DFT results

| compound | system | functional | remark | result |
|---|---|---|---|---|
| hydroxylated (101) face of α-cristobalite SiO2 with 4.9 OH nm⁻² present as single silanols | band of the O-H stretch of weakly hydrogen-bonded OH bonded to Si (the higher in wavenumber of 2 such; one mode per cell) at the reacting site before the step O-MoCl4* + H2O → O-MoCl3(OH)* + HCl (earlier: MoCl5 binds at O-H and loses Cl as HCl), cell area 1.6 nm² | r2SCAN+rVV10 | - | mean length of the stretching bonds 0.969 Å; Cartesian force constant between the bond's two atoms (along the bond) 47.0 eV/Å²; hydrogen-bond length from H to O 2.28 Å |
| adsorbate-free Si(001)-(2x1) | band of the Si-H stretch of SiH bonded to C and two Cl (one mode per cell) at the reacting site after the step SiH2Cl2(g) → SiHCl2* + H* (at the two atoms of one dimer (bare Si and bare C)), cell area 2.4 nm² | rev-vdW-DF2 | the product may have lower forms | mean length of the stretching bonds 1.493 Å |